formula & space group & method & remark & result \\
\hline
tetragonal Ca4ScAsS4 & I4/mmm & the RPA on formation and cohesion (on r2SCAN's orbitals) & from grey As & random-phase-approximation (RPA) formation energy -2.21 eV/atom \\
triclinic Ni2TiO5 & P-1 & r2SCAN+U & - & ΔHf -1.69 eV/atom \\
tetragonal HfTa2 & I4/mmm & r2SCAN & - & atomic volume 19.5 Å³/atom \\
monoclinic GeTeS4 & C2 & r2SCAN+rVV10 & - & ΔHf -0.07 eV/atom \\